According to r²SCAN+rVV10, Ca2FeRuB2 [P-4m2] has a V/N of 19 Å³/atom.